Relaxed structures from a DFT study of gaseous Zr(OMe)4(OMe2); name: (dimethyl ether)tetramethoxozirconium

They can include metastable forms and fragments. An ion may have rearranged or come apart. Learned potentials proposed many of the starting structures.

The neutral form of Zr(OMe)4(OMe2) (6 C, 18 H, 5 O and 1 Zr atoms, singlet), relaxed in ωB97X-D3(BJ):
30
pbc="F F F"
Zr -0.182 -0.157 0.312
C -2.11 -2.359 -0.904
O -0.968 -1.553 -0.837
H -2.671 -2.17 -1.839
H -2.792 -2.168 -0.054
H -1.835 -3.43 -0.887
C -1.192 2.814 -0.011
O -0.391 1.709 -0.325
H -0.573 3.662 0.338
H -1.923 2.577 0.785
H -1.757 3.154 -0.899
C -2.26 -0.118 2.882
O -1.532 -0.135 1.696
H -2.751 0.862 3.029
H -3.048 -0.893 2.871
H -1.605 -0.306 3.753
C 2.598 -1.132 1.832
O 1.442 -0.545 1.326
H 2.357 -1.89 2.6
H 3.252 -0.374 2.303
H 3.177 -1.634 1.033
C 0.814 -0.009 -2.823
O 1.385 -0.076 -1.517
C 2.442 0.867 -1.347
H 0.037 -0.782 -2.868
H 1.592 -0.203 -3.58
H 0.366 0.986 -2.988
H 3.243 0.665 -2.078
H 2.825 0.744 -0.327
H 2.059 1.893 -1.476

The cation of Zr(OMe)4(OMe2) (6 C, 18 H, 5 O and 1 Zr atoms, charge +1, doublet), relaxed in ωB97X-D3(BJ):
30
pbc="F F F"
Zr -0.203 -0.213 0.111
C -2.231 -2.425 -1.279
O -1.331 -1.446 -0.807
H -3.032 -1.95 -1.868
H -2.682 -2.963 -0.43
H -1.698 -3.151 -1.914
C -1.205 2.949 0.175
O -0.725 1.624 0.181
H -0.533 3.6 0.758
H -2.214 2.991 0.615
H -1.259 3.329 -0.858
C -1.556 0.242 3.08
O -1.419 -0.61 2.011
H -1.227 1.272 2.875
H -2.603 0.188 3.441
H -0.966 -0.208 3.911
C 2.195 -1.25 2.16
O 1.246 -0.73 1.259
H 2.228 -2.349 2.095
H 1.94 -0.96 3.193
H 3.195 -0.849 1.925
C 0.735 -0.165 -3.021
O 1.133 0.035 -1.65
C 2.352 0.788 -1.51
H -0.182 -0.764 -3.006
H 1.534 -0.704 -3.552
H 0.55 0.81 -3.498
H 3.164 0.265 -2.037
H 2.582 0.844 -0.438
H 2.213 1.799 -1.924

The anion of Zr(OMe)4(OMe2) (6 C, 18 H, 5 O and 1 Zr atoms, charge -1, doublet), relaxed in ωB97X-D3(BJ):
30
pbc="F F F"
Zr -0.436 0.158 0.542
C -1.609 -2.738 0.346
O -1.741 -1.415 0.37
H -0.393 -1.784 -3.916
H -2.512 -3.346 0.501
H -0.609 -3.175 0.481
C -0.041 2.123 -1.875
O 0.348 1.035 -1.101
H 0.723 2.93 -1.847
H -1.002 2.555 -1.532
H -0.164 1.831 -2.939
C -2.255 2.708 1.28
O -1.887 1.565 0.598
H -2.025 3.63 0.701
H -3.347 2.725 1.488
H -1.728 2.789 2.253
C 1.169 0.421 3.222
O 0.122 0.77 2.376
H 0.792 0.125 4.224
H 1.863 1.274 3.377
H 1.76 -0.426 2.821
C 0.15 -1.862 -2.961
O 1.155 -1.097 0.482
C 2.393 -1.247 -0.113
H -0.482 -2.363 -2.214
H 1.072 -2.445 -3.11
H 0.404 -0.86 -2.586
H 2.525 -2.27 -0.526
H 3.223 -1.081 0.609
H 2.533 -0.53 -0.949

The neutral form of Zr(OMe)3(OMe2) (5 C, 15 H, 4 O and 1 Zr atoms, doublet), relaxed in ωB97X-D3(BJ):
25
pbc="F F F"
Zr 0.064 0.546 -0.282
C 0.115 3.425 -1.934
O 0.119 2.228 -1.223
H 0.793 3.369 -2.805
H 0.446 4.264 -1.295
H -0.899 3.659 -2.305
C 0.665 1.528 2.818
O 0.168 1.002 1.629
H 0.465 2.613 2.892
H 0.196 1.04 3.695
H 1.758 1.378 2.901
C 1.883 -1.328 -2.306
O 0.91 -0.757 -1.489
H 1.928 -0.823 -3.29
H 1.669 -2.399 -2.488
H 2.887 -1.263 -1.846
C -1.685 -1.451 1.811
O -0.906 -1.465 0.617
C -1.187 -2.598 -0.202
H -1.482 -2.362 2.4
H -1.389 -0.56 2.375
H -2.76 -1.405 1.565
H -0.534 -2.527 -1.079
H -0.977 -3.525 0.358
H -2.246 -2.589 -0.516

The cation of Zr(OMe)3(OMe2) (5 C, 15 H, 4 O and 1 Zr atoms, charge +1, singlet), relaxed in ωB97X-D3(BJ):
25
pbc="F F F"
Zr 0.327 0.287 -0.101
C -0.838 2.758 -1.943
O -0.482 1.637 -1.155
H -1.919 2.732 -2.15
H -0.288 2.737 -2.896
H -0.6 3.687 -1.404
C 1.653 1.451 2.683
O 0.994 0.868 1.574
H 1.592 2.549 2.621
H 1.17 1.117 3.614
H 2.71 1.145 2.695
C 2.628 -1.364 -1.792
O 1.578 -0.756 -1.062
H 3.566 -1.302 -1.22
H 2.756 -0.855 -2.759
H 2.385 -2.423 -1.972
C -1.279 -1.918 1.566
O -1.329 -1.034 0.42
C -2.501 -1.21 -0.413
H -1.245 -2.961 1.22
H -0.369 -1.671 2.129
H -2.165 -1.742 2.193
H -2.436 -0.475 -1.225
H -2.508 -2.233 -0.818
H -3.4 -1.024 0.192

The anion of Zr(OMe)3(OMe2) (5 C, 15 H, 4 O and 1 Zr atoms, charge -1, singlet), relaxed in ωB97X-D3(BJ):
25
pbc="F F F"
Zr -0.315 1.152 0.878
C -0.552 4.22 2.159
O -0.465 2.958 1.606
H 0.277 4.87 1.814
H -1.503 4.719 1.884
H -0.507 4.181 3.267
C -2.455 0.425 -1.557
O -1.472 0.567 -0.599
H -3.193 1.252 -1.518
H -2.026 0.417 -2.581
H -3.018 -0.522 -1.424
C 1.871 -0.965 2.249
O 0.959 -0.14 1.625
H 2.173 -0.567 3.24
H 2.795 -1.078 1.645
H 1.455 -1.98 2.416
C -0.083 -1.987 -2.557
O 1.017 -2.778 -2.156
C 1.455 -2.421 -0.858
H -0.952 -2.135 -1.888
H 0.164 -0.909 -2.539
H -0.355 -2.289 -3.58
H 0.657 -2.567 -0.106
H 1.76 -1.359 -0.808
H 2.312 -3.064 -0.609
